First-principles data

We ran GGA-PBEsol on the (112̄0) face of Ag₂BiLi₄Pb (R3m) (9.4 Å thick film) and found that its average nearest-neighbor distance is 2.758 Å, its separation of the film's two opposite outermost atomic planes is 7.774 Å and its minimum atomic pair distance r_min is 2.701 Å.

When the (101̄0) face of LaY (R3̄m) (5.3 Å thick film) is calculated with GGA-PBE, the average nearest-neighbor distance is 3.402 Å, the separation of the film's two opposite outermost atomic planes is 3.696 Å and the minimum atomic pair distance r_min is 3.364 Å.

When a slab cut parallel to the (110) plane of scandium monosulfide (about 9 Å thick, with lead in place of the outermost scandium) is calculated with GGA-PBEsol, the average nearest-neighbor distance is 2.593 Å, the thickness t measured between outermost atomic centres is 9.367 Å and the minimum distance d_min from a substitution site to any atom in the rest of the slab is 2.785 Å.

When a 2D form of SbScSnTe₄ is calculated with GGA-PBEsol, the average nearest-neighbor distance is 2.921 Å, the thickness t measured between outermost atomic centres is 11.02 Å, the a-axis length is 4.205 Å, the lattice parameter b is 7.309 Å and the average distance d_avg from Sc to the 6 nearest atoms is 2.939 Å.

When the (010) face of RuSi₃W₂Zr₃ (Amm2) (6.1 Å thick film) is calculated with GGA-PBE, the average nearest-neighbor distance is 2.575 Å, the separation of the film's two opposite outermost atomic planes is 4.649 Å and the minimum atomic pair distance r_min is 2.436 Å.

When the (100) surface of Rh2CoNi2Al5 (C2/m) (5.9 Å film) is calculated with GGA-PBEsol, the average nearest-neighbor distance is 2.387 Å, the separation of the film's two opposite outermost atomic planes is 4.533 Å and the minimum atomic pair distance r_min is 2.280 Å.

We ran GGA-PBEsol on the (100) face of zircon-type ZrSiO₄ (9.9 Å thick film) and found that its average nearest-neighbor distance is 1.716 Å, its separation of the film's two opposite outermost atomic planes is 8.961 Å and its minimum atomic pair distance r_min is 1.621 Å.

We ran PBE+D3(BJ) on a sheet of WTe2 (Pmn21) (1 layer) and found that its average nearest-neighbor distance is 2.749 Å, its thickness t measured between outermost atomic centres is 4.197 Å, its a-axis length is 3.452 Å and its lattice parameter b is 6.265 Å.

When the (100) face of Fe₆Mn (C2/m) (8.9 Å thick film) is calculated with GGA-PBE, the average nearest-neighbor distance is 2.432 Å, the separation of the film's two opposite outermost atomic planes is 8.041 Å and the minimum atomic pair distance r_min is 2.388 Å.

We ran r²SCAN on the (110) face of AlB₂Re₂ (Cmmm) (8.8 Å thick film) and found that its average nearest-neighbor distance is 2.091 Å, its separation of the film's two opposite outermost atomic planes is 7.620 Å and its minimum atomic pair distance r_min is 1.800 Å.

When the (100) face of MoTaW (Fmm2) (6.4 Å thick film) is calculated with GGA-PBEsol, the average nearest-neighbor distance is 2.586 Å, the separation of the film's two opposite outermost atomic planes is 4.786 Å and the minimum atomic pair distance r_min is 2.537 Å.

We ran PBE+D3(BJ) on a sheet of TaWMoS6 (Cm) (2 layers) and found that its average nearest-neighbor distance is 2.413 Å, its thickness t measured between outermost atomic centres is 9.092 Å and its average layer spacing d_avg is 5.926 Å.

We ran GGA-PBE on the (001) face of AsCuMg (P4/nmm) (12.6 Å thick film) and found that its average nearest-neighbor distance is 2.634 Å, its separation of the film's two opposite outermost atomic planes is 10.08 Å and its minimum atomic pair distance r_min is 2.556 Å.

We ran GGA-PBE on the (010) face of Nb₃Ru₄Ta (Cmmm) (6.0 Å thick film) and found that its average nearest-neighbor distance is 2.620 Å, its separation of the film's two opposite outermost atomic planes is 5.166 Å and its minimum atomic pair distance r_min is 2.583 Å.

When a slab cut parallel to the (110) plane of lithium chloride (about 7 Å thick, with sodium in place of the outermost lithium) is calculated with GGA-PBEsol, the average nearest-neighbor distance is 2.543 Å, the thickness t measured between outermost atomic centres is 5.762 Å and the minimum distance d_min from a substitution site to any atom in the rest of the slab is 2.537 Å.

We ran PBE+D3(BJ) on a 2D form of SSeSn (P3̄m1) (2 monolayers) and found that its average nearest-neighbor distance is 2.642 Å, its thickness t measured between outermost atomic centres is 9.003 Å and its average layer spacing d_avg is 5.923 Å.

When the (100) face of Al₂GaInN₄ (I4̄) (6.8 Å thick film) is calculated with r²SCAN, the average nearest-neighbor distance is 1.860 Å, the separation of the film's two opposite outermost atomic planes is 5.983 Å and the minimum atomic pair distance r_min is 1.511 Å.

We ran GGA-PBEsol on the (100) face of tetragonal rutile stannic oxide (11.9 Å thick film) and found that its average nearest-neighbor distance is 2.043 Å, its separation of the film's two opposite outermost atomic planes is 11.69 Å and its minimum atomic pair distance r_min is 2.010 Å.

When the (100) face of As₂In₅P₃ (I4̄m2) (8.4 Å thick film) is calculated with GGA-PBEsol, the average nearest-neighbor distance is 2.546 Å, the separation of the film's two opposite outermost atomic planes is 6.944 Å and the minimum atomic pair distance r_min is 2.514 Å.

We ran GGA-PBE on a slab cut parallel to the (110) plane of iron mononitride (about 9 Å thick, with nickel in place of the outermost iron) and found that its average nearest-neighbor distance is 1.789 Å, its thickness t measured between outermost atomic centres is 7.489 Å and its minimum distance d_min from a substitution site to any atom in the rest of the slab is 1.781 Å.

When the (100) face of indium bismuthide (P4/nmm) (19.9 Å thick film) is calculated with GGA-PBE, the average nearest-neighbor distance is 3.126 Å, the separation of the film's two opposite outermost atomic planes is 17.20 Å and the minimum atomic pair distance r_min is 3.055 Å.

When a 2D form of CdI2-type tin(IV) selenide (4 monolayers) is calculated with PBE+D3(BJ), the average nearest-neighbor distance is 2.726 Å, the thickness t measured between outermost atomic centres is 21.27 Å and the average layer spacing d_avg is 6.028 Å.

When the (111) face of L12 Ag₃Mg (Pm3̄m) (9.4 Å thick film) is calculated with r²SCAN, the average nearest-neighbor distance is 2.874 Å, the separation of the film's two opposite outermost atomic planes is 7.228 Å and the minimum atomic pair distance r_min is 2.855 Å.

When the (110) surface of CsCl-type TlI (Pm-3m) (5.9 Å film) is calculated with r²SCAN, the average nearest-neighbor distance is 3.452 Å, the separation of the film's two opposite outermost atomic planes is 2.940 Å and the minimum atomic pair distance r_min is 3.452 Å.

We ran GGA-PBEsol on the (101̄0) face of Co₂FeSi₆ (P3̄m1) (13.0 Å thick film) (remark: doubtful) and found that its average nearest-neighbor distance is 2.273 Å, its separation of the film's two opposite outermost atomic planes is 11.86 Å and its minimum atomic pair distance r_min is 2.232 Å.

We ran GGA-PBEsol on a 2D form of Ge₂S₉SiZn₃ and found that its average nearest-neighbor distance is 2.304 Å, its thickness t measured between outermost atomic centres is 6.002 Å, its a-axis length is 6.069 Å, its average distance d_avg from Si to the 6 nearest atoms is 2.325 Å and its average distance d_avg from Ge to the 6 nearest atoms is 2.472 Å.

When the (110) face of Ta₂V (I4/mmm) (9.0 Å thick film) is calculated with GGA-PBEsol, the average nearest-neighbor distance is 2.604 Å, the separation of the film's two opposite outermost atomic planes is 6.549 Å and the minimum atomic pair distance r_min is 2.590 Å.

When the (100) face of HfNbO₄ (Pmmn) (5.4 Å thick film) is calculated with GGA-PBE, the average nearest-neighbor distance is 2.039 Å, the separation of the film's two opposite outermost atomic planes is 3.742 Å and the minimum atomic pair distance r_min is 1.928 Å.

When the (110) face of CoNiSi₂ (Pmc2₁) (8.2 Å thick film) is calculated with GGA-PBEsol, the average nearest-neighbor distance is 2.225 Å, the separation of the film's two opposite outermost atomic planes is 6.765 Å and the minimum atomic pair distance r_min is 2.193 Å.

We ran GGA-PBE on the (112̄0) face of Nb₂P₃Ta (P6̄m2) (10.0 Å thick film) and found that its average nearest-neighbor distance is 2.502 Å, its separation of the film's two opposite outermost atomic planes is 8.365 Å and its minimum atomic pair distance r_min is 2.456 Å.

We ran GGA-PBEsol on the (100) face of nickel monosilicide (Pmmn) (10.4 Å thick film) and found that its average nearest-neighbor distance is 2.303 Å, its separation of the film's two opposite outermost atomic planes is 8.776 Å and its minimum atomic pair distance r_min is 2.236 Å.

When the (010) surface of SrCuFeO3 (Amm2) (3.9 Å film) is calculated with GGA-PBEsol, the average nearest-neighbor distance is 1.930 Å, the separation of the film's two opposite outermost atomic planes is 2.510 Å and the minimum atomic pair distance r_min is 1.784 Å.